the Wannier-Mott model (on r2SCAN's masses and permittivity) gives spinel magnesium orthogermanate an excitonic binding energy E_B from the Mott–Wannier model of 0.346 eV and an a_exc (Wannier-Mott) of 6.6 Å.